Simulation summary

LC-ωPBE-D3(BJ)/SMD//B3LYP-D4 gives the aqueous cleavage of the Si-H bond of Si(SiH3)(NH2)(OH)-H (a cluster model of silicon with nitrogen) by F⁻ (3 further explicit waters, etchant at 1 mol/L, associative path) (remark: this method missed its lab check) a ΔG of the reactant complex vs. separated reactants (25 °C) of 31.3 kJ mol⁻¹, a Gibbs energy of activation Δ‡G for TS1 measured from the isolated reactants (formation of the Si-F bond, 25 °C) of 74.2 kJ mol⁻¹, a Gibbs free energy of the first intermediate (adduct) relative to the separated reactants at 25 °C of 42.9 kJ mol⁻¹, a Gibbs free energy change from the isolated reactants to the second transition state (hydrogen transfer) at 25 °C of 67.1 kJ mol⁻¹, a G(INT2, adduct) − G(separated reactants) at 25 °C of 36.2 kJ mol⁻¹ and a G_rel of the 3rd TS (Si-O bond-forming step, T = 25 °C, zero at separated reactants) of 71.3 kJ mol⁻¹.

TASK on r2SCAN geometries predicts that Al-substituted Si₃Ge (P-4m2, 3.12% of Ge atoms replaced, dopant density 3.8×10²⁰ cm⁻³) (ordered alloy, periodic array of neutral dopants, at the undoped r2SCAN lattice, no spin-orbit coupling) (remark: not checked against measurements) has a valence band maximum relative to the Fermi level in the undoped crystal with the same hole density and a uniform neutralising background of 0.209 eV.